## PtNi7 (space group P-6m2)
MACE-MPA-0 (machine-learned potential) results
E_f: -0.01 eV per atom

## HfZr4C4P (space group I4/mmm)
N12 results
near-Fermi-level density of states (DOS, window half-width ≈ 0.2 eV): 0.206 states/eV per atom

## Al3GaGe4Se4 (space group C2/m)
PET-OMat-S (machine-learned potential) results
remark: doubtful: it includes the strain energy of another functional's geometry
energy per atom referenced to the Pm atomic arrangement: -7.097 meV per atom

## corundum-type Mg4Ta2O9 (space group P-3c1), biaxially strained by +2% in the (11-20) plane
r2SCAN0 results
computed direct band gap: 7.027 eV

## LaCo12B6 (space group R-3m)
SevenNet-0 (machine-learned potential) results
Hill shear modulus: 78.78 GPa
Young's modulus E in the Hill approximation: 208.8 GPa
elastic stiffness constant C11: 310.6 GPa
elastic stiffness constant C12: 148.1 GPa
elastic stiffness constant C13: 145.6 GPa
elastic stiffness constant C33: 291.1 GPa

## Ni2BiCuIn8 (space group P422)
PBEsol results
wavenumber of the lowest-lying optical phonon at the Brillouin zone centre (negative if imaginary): -48.29 cm^-1

## CdMg7S6Se2 (space group P3m1), +3% biaxial strain in the (0001) plane
PBEsol results
computed direct band gap: 2.253 eV

## RuCuAl4 (space group C2/m)
PET-OMat-S (machine-learned potential) results
remark: doubtful: it relaxed to a cell whose proportions differ from the given one's by over 8%
B_0: 121 GPa

## Sn4Pb2STe5 (space group P3m1), uniaxial [11-20] strain of +3%
HSE06 results
average volume per atom: 32.3 Å^3/atom

## Cu8Al (space group C2/m)
EAM (force field) results
B_0: 98 GPa

## Cd6S2SeTe3 (space group P3m1), +2% uniaxial strain along [0001], other dimensions held
r2SCAN results
computed band-gap energy: 0.45 eV

## Ni8N (space group P42/mnm)
PET-OMat-S (machine-learned potential) results
average volume per atom: 10.4 Å^3/atom

## Bi2YS4Cl (space group C2/m), P = 1.5 GPa
PBEsol results
computed direct band gap: 1.794 eV

## AuAgIn2 (space group P3m1)
WC results
remark: doubtful
average Fermi velocity: 7.911 10⁵ m/s

## FeNiMn2O6 (space group R3)
r2SCAN results
remark: not the ground state
theoretical density: 5.558 g/cc
avg. NN distance r_NN: 1.926 Å
length of lattice vector a: 4.944 Å
unit cell dimension c: 13.56 Å
mean bond length between the Mn site and its 6 nearest neighbours: 1.919 Å

## Ca3SnF2 (space group Cmcm), at 1 GPa
r2SCAN results
computed band-gap energy: 1.31 eV

## infinite-layer SrCuO2
PBEsol results
near-Fermi-level density of states (DOS, window half-width ≈ 0.2 eV): 0.180 states/eV per atom
average Fermi velocity: 6.697 10⁵ m/s
Hill shear modulus: 69.97 GPa
Young's modulus E in the Hill approximation: 176.4 GPa
elastic stiffness constant C11: 270.1 GPa
elastic stiffness constant C12: 131.3 GPa

## SbGaS2Se (space group Cm)
r2SCAN results
computed band-gap energy: 1.13 eV

## Ba3Ag2P4 (space group C2/m)
PBEsol results
E_f: -0.77 eV per atom

## Nb3MoRu2 (space group P4/mmm)
PBEsol results
Hill shear modulus: 78.10 GPa
Young's modulus E in the Hill approximation: 212.0 GPa
elastic stiffness constant C11: 339.3 GPa
elastic stiffness constant C12: 221.3 GPa
elastic stiffness constant C13: 181.7 GPa
elastic stiffness constant C33: 383.7 GPa

## CoFe (space group R-3m)
MEAM (force field) results
relative energy vs. the C2/m polymorph: -26.76 meV per atom

## L12 Fe3Al
PBEsol results
remark: doubtful
average Fermi velocity: 2.730 10⁵ m/s

## FeCo2Pt3 (space group Cm)
MACE-MPA-0 (machine-learned potential) results
remark: doubtful
elastic stiffness constant C44: 59.69 GPa
ν_VRH: 0.338
longitudinal sound velocity v_l (polycrystalline): 4.553 km/s
transverse wave speed c_T in a polycrystalline solid: 2.255 km/s
Θ_D (elastic): 313.9 K

## Rh2Pt3Cu2 (space group R3m), at 8 GPa
rMS-RPBEl results
near-Fermi-level density of states (DOS, window half-width ≈ 0.2 eV): 1.176 states/eV per atom